Calculations on O incorporated on the As sublattice at the Al0.25Ga0.75As-on-GaAs(001) interface (0.78×10¹⁴/cm²) with r2SCAN meta-GGA yield a segregation energy (from the interior of GaAs) of -0.51 eV and a segregation energy (from the interior of Al0.25Ga0.75As) of -0.01 eV.
Calculations on Ge in place of Al or Ga at the interface of Al0.25Ga0.75As on GaAs(001) (0.78×10¹⁴ per cm²) with r2SCAN meta-GGA yield a segregation energy (from the interior of GaAs) of 0.00 eV and a segregation energy (from the interior of Al0.25Ga0.75As) of 0.00 eV.